{"compound": "rock-salt ZnO", "system": "(110) facet, 12.1 Å thick film", "experimental value": "ZnO (P63mc): electron affinity 4.5 eV", "method": "r2SCAN", "electron affinity [eV]": 4.76}
{"compound": "Cu2SnS3", "space_group": "Cc", "system": "(010) facet, 17.2 Å thick film", "method": "LDA", "electron affinity [eV]": 5.04}